| crystal | symmetry | method | calculated VBM–CBM gap [eV] |
|---|---|---|---|
| SrMg8Cd7Te4Se12 | P1, triclinic | HSEsol | 2.36 |
| GdTa3O9 | P21/m, monoclinic | HSE | 4.88 |